formula; space group; case; functional; result
Bi2Sb4Se9; -; sheet; PBE+D3(BJ); electron affinity (EA) 4.86 eV
Ca4Sb2Se; P-6m2, No. 187; -; HSE06@PBE; "calculated widest gap in the density of states around E_F 1.800 eV; calculated energy of the lowest unoccupied state relative to the highest occupied state 1.800 eV"